We ran HSE06 at r²SCAN's lattice on interstitial B in 4H-SiC (P63mc) (4H polytype, charge +2, C3v symmetry, atom: the defect's B, with 3 C and 3 Si as neighbours) and found that its Einstein frequency along the stiffest axis (all other atoms fixed) is 684 cm⁻¹.